Calculated properties

Lu3Mg2GaGe2O12 (space group P1), (001) surface by r²SCAN (remark: may be polar) → γ$_{surf}$ 1.56 J/m²
hexagonal RhSn(11$\bar{2}$1) slab (space group #191) by r²SCAN → γ$_{surf}$ 1.41 J/m²
tetragonal Y$_{3}$Ni$_{8}$Ge$_{8}$(001) slab (space group #123), NSP calculation by r²SCAN → γ$_{surf}$ 1.15 J/m²
cubic Zr$_{2}$C(311) slab by r²SCAN → γ$_{surf}$ 2.25 J/m²